| Formula | System | Method | H-Ga bond length of the newly formed bond in the product [Å] |
|---|---|---|---|
| otherwise clean GaAs(001)-c(4×4)α | reaction C2H5* → H* + C2H4(g) (β-hydride elimination; the group's β H atom goes to a surface Ga atom that is two bonds from its site) at the two atoms of one dimer (Ga-C2H5 and bare As), the dimer is the middle one of its block, 1.28 nm² cell | r2SCAN+rVV10 | 1.55 |